intermetallic HfZrNi2Au (Cmmm, orthorhombic), (001) in-plane biaxial strain of +2%
functional: BEEF-vdW
remark: doubtful
density of states within about 0.2 eV of the Fermi level: 0.678 states/eV per atom

manganese germanide Mn3Ge (Pm-3m, cubic), two-up, one-down spin sequence
functional: OFR2
density of states within about 0.2 eV of the Fermi level: 0.593 states/eV per atom
mean Fermi velocity: 3.244 10⁵ m/s
spin polarisation near the Fermi level: -2.32 %
largest spin moment on one atom: 2.940 μB
energy relative to the parallel start: -64.35 meV per Mn atom
measured: Mn3Ge (D0_19, P63/mmc): ordered moment 2.4 μB (for Mn, 77 K, composition Mn3.4Ge)